{"formula": "BiSbSi3S9", "sg": "P63, no. 173", "xc": "GGA-PBEsol", "hole effective mass (harmonic mean over directions) [m_e]": 1.946}
{"formula": "LaBi3In4O12", "sg": "Pm, no. 6", "xc": "revTPSS", "remark": "doubtful", "hole effective mass (harmonic mean over directions) [m_e]": 3.056}